Computed values

Be4LiNa3Sb4 (space group I4mm, No. 107) | r²SCAN | E_form -0.26 eV per atom
(110) GaNi2V surface (space group P4/mmm, No. 123), 7.4 Å film | vdW-DF-cx | WF 4.66 eV
(010) HgSe3Zn2 surface (space group Cc, No. 9), 12.3 Å film | LDA | ionization energy 5.67 eV
Co5FeGa2 (space group I4/mmm, No. 139), Li incorporated on the Ga sublattice, 1 in 8 | PBEsol | substitution energy E_sub 0.65 eV